compound, space group, system, functional, remark, result
monoclinic hafnium oxide, P21/c, "La_Hf-F_O pair, charge -1, spin 1/2, on the O site with 3 Hf at a mean 2.08 Å, about C1 symmetry, nucleus: Hf with 6 O at 2.07 to 2.28 Å and 1 F at 2.12 Å, with the most spin", PBEsol on HSE06 geometries, this charge is never the stable one, spin-up minus spin-down electron count in the atom's Voronoi cell 0.234 electrons
amorphous SiO2 with 4.1 OH per nm², -, "band of the rock of CH3 bonded to N (mixed with the rock of CH3 bonded to C; the higher in wavenumber of 2 such; 3 modes per cell) at the reacting site before the step O-H* + O-Hf(NEtMe)3* → (O)2Hf(NEtMe)2* + HNEtMe (earlier: Hf(NEtMe)4 binds at O-H and loses NEtMe as HNEtMe), 1.5 nm² cell", r2SCAN+rVV10, "one small patch, and a learned potential made the glass", contribution of the assigned motion to the band 39 %